First-principles data

crystal & symmetry & case & method & result \\
\hline
SrTa2Cl12 & I41/a & no spin & r2SCAN+rVV10 & E$_f$ -1.9 eV/atom \\
InZnLi & P6$_3$/mmc & - & r2SCAN, for the best-conducting or the mean polarisation & lowest plasmon energy (best-conducting or mean polarization) 11.60 eV \\